compound; system; theory; remark; log10 r (r in s⁻¹ per free site), from the gas phase at 1 Torr and 100 °C; log10 r (r in s⁻¹ per free site), from the gas phase at 1 Torr and 200 °C; log10 r (r in s⁻¹ per free site), from the gas phase at 1 Torr and 300 °C; log10 r (r in s⁻¹ per free site), from the gas phase at 1 Torr and 400 °C
SiO2(101) surface (α-cristobalite) bearing 4.9 OH/nm² as single silanols; "reaction O-ZnMe* + H → O-Zn* + CH4 (ligand's removal by a hydrogen atom; following O-H* + ZnMe2 → O-ZnMe* + CH4; the grafted Zn is bonded to one O of the surface), 1.63 nm² slab cell"; transition-state theory on r2SCAN+rVV10; not checked against measurements; -0.6; 0.6; 1.4; 1.9